DFT results

We ran CCSD(T)//ωB97X-D3(BJ) on the gas-phase dissociative ionization e⁻ + PH2Et → PH2⁺ + C2H5 + 2 e⁻ (remark: not checked against measurements) and found that its thermochemical onset at 0 K is 12.71 eV. When the gas-phase electron-impact dissociative ionization MoSCl + e⁻ → Cl⁺ + MoS + 2e⁻ is calculated with PBE0-D3(BJ)//ωB97X-D3(BJ) (remark: not checked against measurements), the thermochemical onset at 0 K is 17.35 eV. When the gas-phase dissociative electron attachment e⁻ + OiPr → iPr + O⁻ (parent molecule: isopropoxyl radical) is calculated with r2SCAN-D4//ωB97X-D3(BJ) (remark: not checked against measurements), the thermochemical onset at 0 K is 2.42 eV. We ran B2GP-PLYP-D3(BJ)//ωB97X-D3(BJ) on the gas-phase dissociative ionization e⁻ + SiMe3(OPh) → SiMe3 + OPh⁺ + 2 e⁻ (remark: not checked against measurements) and found that its thermochemical onset at 0 K is 12.90 eV. When the gas-phase dissociative ionization e⁻ + GeH2(OMe) → GeH2⁺ (as loosely held pieces) + OCH3 + 2 e⁻ is calculated with B2GP-PLYP-D3(BJ)//ωB97X-D3(BJ) (remark: not checked against measurements), the thermochemical onset at 0 K is 11.45 eV. We ran ωB97M-V//ωB97X-D3(BJ) on the reaction Sn(NH2)2(g) + e⁻ → Sn(NH2)(g) + NH2⁺(g) + 2e⁻ (remark: not checked against measurements) and found that its thermochemical onset at 0 K is 14.33 eV. We ran r2SCAN-D4//ωB97X-D3(BJ) on the gas-phase dissociative ionization e⁻ + HfF2(NMe2)2 → HfF(NMe2)2⁺ + F + 2 e⁻ (remark: not checked against measurements) and found that its thermochemical onset at 0 K is 12.92 eV. When the gas-phase dissociative electron attachment e⁻ + Al(vinyl)Cl → Al(vinyl) + Cl⁻ is calculated with PBE0-D3(BJ)//ωB97X-D3(BJ) (remark: not checked against measurements), the thermochemical onset at 0 K is 0.17 eV. We ran ωB97M-V//ωB97X-D3(BJ) on the gas-phase dissociative electron attachment e⁻ + BMe(NH3) → B(NH3) + CH3⁻ (remark: not checked against measurements) and found that its thermochemical onset at 0 K is 3.76 eV. We ran B2GP-PLYP-D3(BJ)//ωB97X-D3(BJ) on ion-pair production in the gas phase (e + CClI → CCl⁺ + I⁻ + e) (remark: not checked against measurements) and found that its thermochemical onset at 0 K is 7.86 eV. When the gas-phase dissociative ionization e⁻ + HfCpMe → HfMe⁺ + Cp + 2 e⁻ is calculated with PBE0-D3(BJ)//ωB97X-D3(BJ) (remark: not checked against measurements), the thermochemical onset at 0 K is 10.72 eV. When the gas-phase dissociative electron attachment e⁻ + Ru(chd)(CO)3 → Ru(CO)3⁻ + chd (chd: 1,3-cyclohexadiene) is calculated with ωB97M-V//ωB97X-D3(BJ) (remark: not checked against measurements), the thermochemical onset at 0 K is 1.20 eV.